cubic antiperovskite Ca3GeO (temperature: 300, doping: 18) was studied in a constant relaxation time in r2SCAN, where its Seebeck coefficient at 300 K and an electron concentration of 10¹⁸ cm⁻³ in the constant relaxation time approximation equals -322 uV/K and its thermoelectric power from the band structure alone at a hole density of 10¹⁸ cm⁻³ and 300 K equals 350 uV/K.

Ag3Sn2Ge3P6 [I-43m] (temperature: 300, bands: hse06, doping: 18) was studied in Boltzmann transport at a constant relaxation time (r2SCAN's bands fitted to HSE06's, with spin-orbit coupling), where its Seebeck coefficient at 300 K and an electron concentration of 10¹⁸ cm⁻³ in the constant relaxation time approximation equals -452 uV/K, its conductivity effective mass mc* at an electron concentration of 10¹⁸ cm⁻³ and 300 K equals 0.24 m_0, its electron complexity factor at n = 10¹⁸ cm⁻³ and T = 300 K equals 5.2, its (S²σ)_max for electron doping (CRTA, τ = 10 fs, T = 300 K) equals 10.4 μW/(cm K²), its doping-optimised n-type power factor along the most favourable axis at 300 K for a 10 fs scattering time equals 10.4 μW/(cm K²) and its n-type PF_best/PF_worst at 300 K and the optimal doping for the best axis equals 1.0.